| Crystal | System | Method | Remark | net GPC (Mo, 100 °C) [atoms/nm²] |
|---|---|---|---|---|
| thermal ALD of Mo on Mo(110) from Mo(CO)6, then HCOOH | doses: 10 Pa for 2 s then 100 Pa for 10 s, with 5 s purges | a mean-field microkinetic model on RPBE//rev-vdW-DF2 (worse than guessing on published processes) | this model missed its lab check; the model has no sink for the precursor's carbon, so any that stays limits growth; saturation is unsure, as dense layers rebuild the surface; unlimited, CVD-like growth from an endless supply of gas, with solid C favoured | 450 |